{"compound": "CdPbAs2", "space_group": "Amm2", "method": "PET-OMAD-S (machine-learned potential)", "bulk modulus [GPa]": 44}
{"compound": "P₂OS₂", "space_group": "C2/m, #12", "method": "HSE06+D3", "remark": "doubtful", "electron effective mass [electron masses]": 0.45}
{"compound": "CrMnO₂F₂", "space_group": "Cmmm, #65", "method": "rVV10", "lowest optical phonon at the zone centre (negative if imaginary) [cm⁻¹]": 23.15}
{"compound": "Ca₃STe₂", "space_group": "P3̄m1, #164", "method": "DFT-r2SCAN", "hole mass (harmonic mean over directions) [m_e]": 0.396, "shear modulus (Hill average) [GPa]": 30.12, "Young's modulus (Hill average) [GPa]": 74.02, "elastic constant C11 [GPa]": 82.22, "elastic constant C12 [GPa]": 24.82}
{"compound": "CsBrF₂", "space_group": "R3̄m, #166", "method": "DFT-r2SCAN", "theoretical band gap [eV]": 3.66}
{"compound": "Ag₃BiO₄", "space_group": "Fmm2, #42", "method": "HISS+SOC", "remark": "doubtful: so small a gap may close between the k-points", "theoretical band gap [eV]": 0.10}
{"compound": "Pd₄Zn₃Al", "space_group": "I4/mmm, #139", "method": "MACE-MPA-0 (machine-learned potential)", "remark": "doubtful: it relaxed to a cell whose proportions differ from the given one's by over 8%", "elastic constant C44 [GPa]": 74.60, "Poisson's ratio (Hill average)": 0.409, "longitudinal speed of sound in a polycrystal [km/s]": 4.218, "transverse speed of sound in a polycrystal [km/s]": 1.654, "elastic Debye temperature [K]": 229.1}
{"compound": "Ba₆MoWO₁₂", "space_group": "R3̄, #148", "system": "under biaxial strain of +1% in the (101̄0) plane", "method": "DFT-PBEsol", "remark": "doubtful", "hole mass (harmonic mean over directions) [m_e]": 3.950}
{"compound": "MgIrRuNiC", "space_group": "Pmmm, #47", "method": "DFT (LDA)", "elastic Debye temperature [K]": 478.7}
{"compound": "Sb2Te3", "space_group": "P-3m1", "system": "+3% uniaxial strain along [1-100]", "method": "DFT (LDA)", "remark": "doubtful: the gap is so narrow that the bands may be crossed or inverted", "theoretical smallest direct gap [eV]": 0.139}
{"compound": "Te₂SbAsCl₂", "space_group": "Cm, #8", "method": "r2SCAN+D3(BJ)", "formation energy [eV per atom]": -0.47}
{"compound": "Y3ZrRh4", "space_group": "P4/mmm", "system": "+2% biaxial strain in the (001) plane", "method": "DFT-r2SCAN", "volume [Å³ per atom]": 19.8}